Computed values

When Hf3Ti3CoSeS (P-6) ((0001)-plane biaxial strain: +0.8%) is calculated with HSE, the calculated band gap Eg is 0.00 eV. We ran GGA-PBEsol on Ti2SiGeO8 (I-4m2) and found that its calculated band gap Eg is 2.75 eV.